Calculated properties

Within GGA-PBEsol, As1 Ga1 In1 N1 [R3m] is found to have a cell volume per atom of 18.9 Å3/atom.